Simulation summary

crystal & system & method & remark & C_Q(¹⁷O) [MHz] & asymmetry parameter of the nuclear quadrupole interaction \\
\hline
amorphous InGaZnO4 of low density (4.75 g/cm³) & O atom (bonded to 1 In and 2 Ga at 1.83 to 2.10 Å) (the higher in coupling of 2 such), defect-free, quenched sample 6 & r2SCAN & such values missed their lab check; a learned potential made the glass & 5.36 & 0.35 \\